Calculated properties

LAK on r2SCAN geometries run on amorphous InGaZnO4 of low density (5.24 g/cm³), O atom (bonded to 1 In, 1 Ga and 1 Zn at 1.85 to 2.03 Å), defect-free, quenched sample 1 (remark: such values missed their lab check; a learned potential made the glass) finished: ¹⁷O quadrupole coupling C_Q (eQV_zz/h) = 5.30 MHz